At the r²SCAN, initial state alone level, tetragonal Ni4 Ta3 W2 in I4/mmm (element: Ni) shows an average nickel 2p3/2 XPS binding energy (initial-state estimate) of 852.87 eV and a range of initial-state Ni 2p3/2 binding energies across sites of 0.06 eV.